- InGaS3 (Cm), +1.5% biaxial strain in the (010) plane, other dimensions held: PET-MAD-S 1.6+D3(BJ) (machine-learned potential) E(ε) − E(0) 4.314 meV/atom, ⟨σ∥⟩ (tension positive) 2.068 GPa
- BiSi3 (Im-3m), ε_biax = +1% in the (001) plane: SevenNet-0 (machine-learned potential) E(ε) − E(0) 2.440 meV/atom, ⟨σ∥⟩ (tension positive) 1.852 GPa
- VTiO4 (I-4m2), (001) biaxial strain, ε∥ = +1.5%, ε⊥ = 0: MACE-MPA-0 (machine-learned potential) E(ε) − E(0) 6.231 meV/atom, ⟨σ∥⟩ (tension positive) 5.442 GPa
- In2Ag9Au (Cmmm), +0.8% uniaxial deformation along [100]: PET-MAD-S 1.6 (machine-learned potential) E(ε) − E(0) 0.239 meV/atom, tension-positive uniaxial stress 0.520 GPa
- GaInN2 (Pmn2_1), ε_biax = +2% in the (001) plane: DFT (PBE) E(ε) − E(0) 9.744 meV/atom, ⟨σ∥⟩ (tension positive) 5.626 GPa
- TiZr3O8 (I-42m), ε_biax = -1% in the (110) plane: rigid-ion Morse (force field) E(ε) − E(0) 2.413 meV/atom, ⟨σ∥⟩ (tension positive) -3.537 GPa
- NiFeMnO4 (Imma), +1.6% uniaxial deformation along [100]: MACE-MPA-0 (machine-learned potential) E(ε) − E(0) 1.419 meV/atom, tension-positive uniaxial stress 2.570 GPa
- CuPt-ordered In2PAs, (0001) biaxial strain, ε∥ = +3%, ε⊥ = 0: GFN1-xTB (tight binding) E(ε) − E(0) 19.53 meV/atom, ⟨σ∥⟩ (tension positive) 3.582 GPa
- Sc2MnSe4 (Fd-3m), -3% uniaxial strain along [001]: SevenNet-l3i5 (machine-learned potential) E(ε) − E(0) 2.435 meV/atom, tension-positive uniaxial stress -0.984 GPa
- PdPtSn8 (C222), +3% uniaxial strain along [100], other dimensions held: LAK E(ε) − E(0) 6.810 meV/atom, tension-positive uniaxial stress 2.686 GPa
- InSe, sheet, +2% biaxial strain in its plane: DFT-LDA E(ε) − E(0) 4.615 meV/atom, avg. in-plane σ2D (tension > 0) 0.676 N/m
- AlRh4Zr2Sb (R-3m), ε_biax = -2% in the (0001) plane: MACE-MPA-0 (machine-learned potential) E(ε) − E(0) 12.02 meV/atom, ⟨σ∥⟩ (tension positive) -5.781 GPa
- Pt2GeSi (P2_1/m), ε_biax = +1% in the (010) plane: PET-OMat-S (machine-learned potential) E(ε) − E(0) 1.453 meV/atom, ⟨σ∥⟩ (tension positive) 1.375 GPa
- Hf2S3Se, isolated sheet, uniaxial strain εyy = +3%, y in-plane and ⊥ shortest lattice vector: r2SCAN meta-GGA E(ε) − E(0) 8.490 meV/atom, 2D uniaxial stress σ (positive in tension) 2.362 N/m
- PdCo (R-3m), -0.5% uniaxial deformation along [0001]: MEAM (force field) E(ε) − E(0) 0.329 meV/atom, tension-positive uniaxial stress -1.595 GPa
- ilmenite FeTiO3, ε_biax = +1% in the (0001) plane: PET-OMat-S (machine-learned potential) E(ε) − E(0) 2.179 meV/atom, ⟨σ∥⟩ (tension positive) 3.178 GPa
- quartz (SiO2) (P3_221), +1.2% uniaxial deformation along [0001]: Tersoff (force field) E(ε) − E(0) 0.420 meV/atom, tension-positive uniaxial stress 0.822 GPa
- GaTe, isolated sheet, under an in-plane biaxial strain of +1.2%: MACE-MPA-0 (machine-learned potential) E(ε) − E(0) 2.242 meV/atom, avg. in-plane σ2D (tension > 0) 0.783 N/m
- Sb2S3, isolated sheet, under an in-plane biaxial strain of -1%: BLYP+D3 E(ε) − E(0) 0.696 meV/atom, avg. in-plane σ2D (tension > 0) -0.464 N/m
- Co4SiGe3 (R3), ε_biax = +1% in the (0001) plane: MACE-MPA-0 (machine-learned potential) E(ε) − E(0) 2.587 meV/atom, ⟨σ∥⟩ (tension positive) 3.404 GPa
- YGdO2 (R3m), (0001) biaxial strain, ε∥ = +2%, ε⊥ = 0: MACE-MPA-0 (machine-learned potential) E(ε) − E(0) 9.694 meV/atom, ⟨σ∥⟩ (tension positive) 3.846 GPa
- MgBi (P-6m2), +2% biaxial strain in the (0001) plane: PET-OMAD-S (machine-learned potential) E(ε) − E(0) 2.484 meV/atom, ⟨σ∥⟩ (tension positive) 0.718 GPa
- In4Te2SeS (P3m1), (0001) biaxial strain, ε∥ = +1.5%, ε⊥ = 0: vdW-DF-C09 E(ε) − E(0) 3.249 meV/atom, ⟨σ∥⟩ (tension positive) 1.093 GPa
- NbTaK2O6 (R3m), ε_biax = +3% in the (0001) plane: PW91 E(ε) − E(0) 19.35 meV/atom, ⟨σ∥⟩ (tension positive) 7.378 GPa
- In2Te3, isolated sheet, under an in-plane biaxial strain of +1%: DFT (PBEsol) (remark: doubtful) E(ε) − E(0) 1.330 meV/atom
- ZrHfSe4 (C2/m), ε_biax = +1% in the (100) plane: PBE+D3(BJ) E(ε) − E(0) 2.021 meV/atom, ⟨σ∥⟩ (tension positive) 1.309 GPa
- Ca2MgH4P2O10 (P-1), +2% biaxial strain in the (001) plane: DFT (PBEsol) E(ε) − E(0) 3.729 meV/atom, ⟨σ∥⟩ (tension positive) 3.327 GPa
- Fe6CoPt (P4/mmm), -0.8% biaxial strain in the (100) plane: EAM (force field) E(ε) − E(0) 1.845 meV/atom, ⟨σ∥⟩ (tension positive) -3.267 GPa
- 14H-SiC, ε_biax = +3% in the (10-10) plane: Vashishta (force field) E(ε) − E(0) 24.05 meV/atom, ⟨σ∥⟩ (tension positive) 11.72 GPa
- B2 AgMg (Pm-3m), ε_biax = +1.5% in the (001) plane: PET-OMAD-S (machine-learned potential) E(ε) − E(0) 1.309 meV/atom, ⟨σ∥⟩ (tension positive) 0.811 GPa
- ZnLiPS4 (I-4), (001) biaxial strain, ε∥ = -4.5%, ε⊥ = 0: DFT-LDA E(ε) − E(0) 21.72 meV/atom, ⟨σ∥⟩ (tension positive) -4.314 GPa
- BiRuO3 (R3c), -4.5% uniaxial strain along [0001]: MACE-MPA-0 (machine-learned potential) E(ε) − E(0) 5.641 meV/atom, tension-positive uniaxial stress -3.030 GPa